Calculated properties

InGaNAs (Cm), (010) surface, 9.2 Å film; rev-vdW-DF2; ionization potential: 4.6 eV
Au$_{5}$Cu$_{7}$ (C2/m), neutral Au vacancy defect (next to 5 Au and 7 Cu), calculated in a cell of 36 atoms; HSE06; density of states within about 0.4 eV of the Fermi level: 0.228 states/eV per atom
Cu$_{2}$GeSeTe$_{2}$ (Imm2); HSE06; density of states within about 0.2 eV of the Fermi level: 0.105 states/eV per atom
YAlO3 (Pnma), Pd substituting for Al, 25% Pd; PBEsol; theoretical widest gap near the Fermi level: 2.859 eV; theoretical gap between filled and empty levels: 0.541 eV
Cs$_{2}$F$_{5}$MoO, film, in (100) orientation,, ≈10-Å-thick layer, film plane {110} in the underlying cubic frame; PBEsol; electron affinity: 3.5 eV
PdSiZr (P$\bar{6}$2m), (10$\bar{1}$0) facet, 11.4 Å thick film; r2SCAN; mean distance to the nearest neighbour: 2.574 Å; distance between the film's outermost nuclei: 10.37 Å; shortest distance between two atoms: 2.472 Å
Li$_{5}$NbO$_{5}$ (C2/c), neutral Li vacancy defect (site 1 of 3), relative to the pure elements, supercell of 44 atoms; HSE06 (remark: doubtful: it includes the strain energy of another functional's geometry); defect formation energy: 5.1 eV
ordered In$_{0.25}$Al$_{0.75}$Sb (R3m), (11$\bar{2}$0) facet, 11.1 Å thick film; LDA (remark: doubtful: it includes the strain energy of another functional's geometry); surface energy: 0.7 J/m²
Cd$_{2}$MgSSe$_{2}$ (Immm), neutral Cd vacancy defect, calculated in a cell of 30 atoms; r2SCAN; mean outward shift of the defect site's first shell of neighbours: 0.075 Å; largest shift of a host atom: 0.246 Å
ordered Ge$_{1.75}$Si$_{0.25}$C (P3m1), neutral Ge vacancy defect (site 2 of 7), calculated in a cell of 36 atoms; HSE06; density of states within about 0.4 eV of the Fermi level: 0.104 states/eV per atom
Au$_{4}$PdSc (C2/m), (010) facet, 17.3 Å thick film; HSE06 (remark: doubtful: it includes the strain energy of another functional's geometry); surface energy: 1.2 J/m²
InGa2As3 (Pmm2), Al substituting for Ga (site 2 of 3), 1 in 8; BLYP (remark: doubtful: it includes the strain energy of another functional's geometry); substitution energy: -0.8 eV
Ag$_{2}$I$_{6}$Tc (R$\bar{3}$), Tc-site Sb, 1/4 substitution; r2SCAN+rVV10; lattice constant a: 7.267 Å; lattice constant c: 19.30 Å; mean distance from the doped site to its 6 nearest neighbours: 3.014 Å; change in volume per atom: 3.347 %
BiHf$_{2}$NaO$_{6}$ (C2/m), neutral O vacancy defect (2-fold site), relative to the pure elements, supercell of 30 atoms; optPBE-vdW (remark: doubtful: it includes the strain energy of another functional's geometry); defect formation energy: 4.7 eV
Co$_{3}$Zn (R$\bar{3}$m), (11$\bar{2}$0) facet, 5.0 Å thick film; HISS (remark: doubtful: it includes the strain energy of another functional's geometry); surface energy: 1.7 J/m²
MgPd$_{4}$Si$_{3}$Sr$_{2}$ (P$\bar{4}$m2); r2SCAN; density of states within about 0.4 eV of the Fermi level: 0.492 states/eV per atom
ordered BeHg$_{0.5}$Zn$_{0.5}$S$_{2}$ (Cm); r2SCAN; energy of formation: -0.8 eV per atom
Ba4SiGe (R-3m), (11-20) surface, 8.3 Å film; r2SCAN+D3(BJ)-ATM; work function: 2.4 eV
Al$_{3}$O$_{2}$Sc$_{9}$ (P$\bar{3}$m1); PBEsol; energy of formation: -1.2 eV per atom
ordered Al$_{1.5}$Ga$_{0.5}$SiO$_{5}$ (Cm); PBEsol; shear modulus (Hill average): 110.1 GPa; Young's modulus (Hill average): 283.0 GPa; highest zone-centre vibration of the computed cell: 962.6 cm⁻¹; energy of mixing from Al2SiO5 and Ga2SiO5 in the Cmcm structure: 4.968 meV/atom; Poisson's ratio (Hill average): 0.285; longitudinal speed of sound in a polycrystal: 9.559 km/s
BaCaCdSb2 (Cmc21), (100) surface, 7.1 Å film; HSE06; surface energy: 0.7 J/m²
Cr$_{4}$S$_{8}$Sn (F$\bar{4}$3m), (001) facet, 15.0 Å thick film; PBEsol+DMFT; largest lasting moment of a d shell in the paramagnet: 3.103 μB; largest instantaneous moment of a d shell: 3.328 μB
Mo$_{3}$Nb$_{4}$V$_{2}$ (P$\bar{3}$m1), (10$\bar{1}$0) facet, 15.5 Å thick film; HISS; theoretical band gap: 0.0 eV
AgBaBi (P4/nmm), Ag-site Cd, 1/8 substitution; r2SCAN+D3(BJ)-ATM; theoretical gap between filled and empty levels: 0.000 eV